When RaS2O7 (space group C2/c) is calculated with HSE06, the calculated bandgap is 6.82 eV.

When AsAu₂Rb (space group #141) is calculated with HSE06, the calculated bandgap is 0.96 eV.

In the lab, CuI (zincblende, F-43m) shows a band gap of 3.1 eV. We ran HSE06 on cuprous iodide (space group #156) and found that its calculated bandgap is 2.96 eV.

When IRb₃ (space group #221) is calculated with HSE06, the calculated bandgap is 0.00 eV.

We ran r2SCAN on Cs₂O₁₂SiTe₃ (space group #166) and found that its calculated bandgap is 1.49 eV.

We ran r2SCAN+U on Li2Fe4O7 (space group P-1) and found that its calculated bandgap is 2.35 eV.

When PdS2Br6 (space group P-1) is calculated with HSE06, the calculated bandgap is 2.29 eV.

We ran an optimally tuned hybrid on NaLi4F5 (space group I4/m) and found that its calculated bandgap is 14.21 eV.

We ran HSE06 on CrCs₂F₅ (space group #123) and found that its calculated bandgap is 5.01 eV.

When CdSiP2 (I-42d) is measured, the band gap is 2.2 eV. When CdSiP2 (space group I-42d) is calculated with HSEsol, the calculated bandgap is 1.90 eV.

When CaGe₂Ir₄Zn₂ (space group #107) is calculated with r2SCAN, the calculated bandgap is 0.00 eV.

When HgTe₂Zn (space group #115) is calculated with HSE06, the calculated bandgap is 0.90 eV.